Simulation summary

| crystal | space group | method | result |
|---|---|---|---|
| Fe5Ni | Cmmm | r²SCAN | position of the reflectivity dip 400 nm; reflectance at the dip 49 % |
| La$_{3}$AuC | No. 12 | r²SCAN | volume 27.4 Å³ per atom |